DFT results

Calculations on I2Br [C2] (uniaxial strain ∥ [100]: +1%, transverse dimensions constant) with GLLB-SC (remark: doubtful) yield a hole mass (harmonic mean over directions) of 1.037 m_e.
With rSCAN, we obtain for CoPtNi2 [P4/mmm] a density of states within about 0.2 eV of the Fermi level of 0.920 states/eV per atom, a spin polarisation near the Fermi level of -66.41 % and a largest spin moment on one atom of 2.070 μB.
Calculations on GeAs4S7 [P-3m1] with rev-vdW-DF2 yield a volume of 20 Å³/atom.
Calculations on Cu2ZnBr2I2 [P1] with HSE yield a volume of 30 Å³/atom.
With r²SCAN, we obtain for Hg2Cd6S7Se [P3m1] an energy of formation of -0.6 eV/atom.
With OFR2, we obtain for CrTa4NbB6 [P2/m] an energy of formation of -0.5 eV/atom.
Calculations on Ti2NbB4 [Immm] with r²SCAN (remark: doubtful: two programs disagree under PBEsol) yield an extinction coefficient at 589 nm of 2.922.
With MACE-MPA-0+D3(BJ) (machine-learned potential), we obtain for Cd4Zn4Se7Te [P3m1] a lowest optical phonon at the zone centre (negative if imaginary) of 14.30 cm⁻¹.
With WC, we obtain for W2RuPt [P4/mmm] (on the lattice of W2RuNi) a mean Fermi velocity of 6.832 10⁵ m/s.
Calculations on PO2 [I4_1/amd] with DFT-LDA yield a density of states within about 0.2 eV of the Fermi level of 0.276 states/eV per atom.
Calculations on ScAsO4 [P2_1/c] with GGA-PBEsol yield a mean electron mass of 0.51 m_e.
Calculations on TiAu3 [Pm-3m] with r²SCAN+rVV10 yield a volume of 17 Å³/atom.